Simulation summary

## Ti3Co2Cu in P4/mmm
LDA results
density of electronic states g(E) within roughly 0.2 eV on either side of the Fermi level: 1.253 states/eV per atom
maximum atom-resolved spin moment: 0.000 μ_B